hexagonal CuSe (P6<sub>3</sub>mc) | revPBE (remark: doubtful: it includes the strain energy of another functional's geometry) | energy relative to the P63/mmc structure 13.98 meV/atom
BN (F-43m) | LDA (remark: doubtful: it includes the strain energy of another functional's geometry) | energy relative to the P63/mmc structure -63.38 meV/atom
monoclinic MoN (C2/m) | LDA (remark: doubtful: it includes the strain energy of another functional's geometry) | energy relative to the P63/mmc structure 342.1 meV/atom
AlN (Fm-3m) | PET-MAD-S 1.6 (machine-learned potential) | energy relative to the P63/mmc structure 55.77 meV/atom
hexagonal ZnS (P6<sub>3</sub>/mmc), starting from the NiAs-type structure | PET-MAD-S 1.6+D3(BJ) (machine-learned potential) | energy relative to the P63/mmc structure 21.41 meV/atom
C (Fd-3m) | optB88-vdW | energy relative to the P63/mmc structure -31.00 meV/atom
rock salt SrO | RPBE | energy relative to the P63/mmc structure -94.43 meV/atom
hexagonal InS (P6<sub>3</sub>/mmc), initially wurtzite | LDA (VWN) (remark: doubtful: it includes the strain energy of another functional's geometry) | energy relative to the P63/mmc structure 185.5 meV/atom
cubic ZrBaO<sub>3</sub> (Pm-3m), initial space group Amm2 | optB86b-vdW (remark: doubtful: it includes the strain energy of another functional's geometry) | energy relative to the P63/mmc structure -66.80 meV/atom
orthorhombic SnNiCe (Pnma), initial space group Pna21 | PBEsol | energy relative to the P63/mmc structure -63.27 meV/atom
h-MgO, initially wurtzite | PBE (remark: doubtful: it includes the strain energy of another functional's geometry) | energy relative to the P63/mmc structure -0.09 meV/atom
alpha-NaS | PBE (remark: doubtful: it includes the strain energy of another functional's geometry) | energy relative to the P63/mmc structure 2.60 meV/atom
tetragonal BaH<sub>2</sub> (P4<sub>2</sub>/mnm) | PBE+D3(BJ) (remark: doubtful: it includes the strain energy of another functional's geometry) | energy relative to the P63/mmc structure 176.1 meV/atom
cubic TiP (Fm-3m), initial structure: rock salt | AM05 (remark: doubtful: it includes the strain energy of another functional's geometry) | energy relative to the P63/mmc structure -33.89 meV/atom
rhombohedral Sn (R-3) | SevenNet-l3i5 (machine-learned potential) (remark: doubtful: this method may have relaxed the cell to another structure than the given one) | energy relative to the P63/mmc structure 29.98 meV/atom
beta-MoB2 (R-3m) | rVV10 (remark: doubtful: it includes the strain energy of another functional's geometry) | energy relative to the P63/mmc structure -4.75 meV/atom
δ′-NbN, starting from the NiAs-type structure | r²SCAN (remark: doubtful: it includes the strain energy of another functional's geometry) | energy relative to the P63/mmc structure 180.8 meV/atom
fluorite-type SiO<sub>2</sub> | r²SCAN (remark: doubtful: it includes the strain energy of another functional's geometry) | energy relative to the P63/mmc structure 1297 meV/atom
fluorite-type SnO<sub>2</sub> | rigid-ion Morse (force field) | energy relative to the P63/mmc structure -213.8 meV/atom
rhombohedral GaS (R-3m) | PBEsol+D3(BJ) (remark: doubtful: it includes the strain energy of another functional's geometry) | energy relative to the P63/mmc structure 2.87 meV/atom
orthorhombic GaV<sub>3</sub> (Cmmm) | SevenNet-0 (machine-learned potential) | energy relative to the P63/mmc structure 8.36 meV/atom
tetragonal Ge (P4<sub>3</sub>2<sub>1</sub>2) | PBE | energy relative to the P63/mmc structure 133.3 meV/atom
ScN (P-6m2) | r²SCAN (remark: doubtful: it includes the strain energy of another functional's geometry) | energy relative to the P63/mmc structure 428.7 meV/atom
MnZn3 (R-3m) | PET-OMat-S (machine-learned potential) (remark: not the ground state) | energy relative to the P63/mmc structure 94.13 meV/atom
cubic Cs<sub>2</sub>Te (Fm-3m) | LDA | energy relative to the P63/mmc structure 20.85 meV/atom
SrMg2 (Cmcm) | r²SCAN (remark: doubtful: it includes the strain energy of another functional's geometry) | energy relative to the P63/mmc structure 86.13 meV/atom
FeS (P63mc) | PW91 (remark: doubtful: it includes the strain energy of another functional's geometry) | energy relative to the P63/mmc structure 1.98 meV/atom
cubic CuBa (Pm-3m) | revPBE (remark: doubtful: it includes the strain energy of another functional's geometry) | energy relative to the P63/mmc structure 185.7 meV/atom
cubic NiSb (F-43m) | RPBE (remark: doubtful: it includes the strain energy of another functional's geometry) | energy relative to the P63/mmc structure 420.2 meV/atom
zinc blende HfN | r²SCAN+rVV10 (remark: doubtful: it includes the strain energy of another functional's geometry) | energy relative to the P63/mmc structure 273.1 meV/atom
hexagonal CuAgN (P6<sub>3</sub>/mmc), initially P63mc | PET-OMAD-S (machine-learned potential) | energy relative to the P63/mmc structure 0.00 meV/atom
tetragonal TiSrO<sub>3</sub> | SevenNet-0 (machine-learned potential) | energy relative to the P63/mmc structure -38.24 meV/atom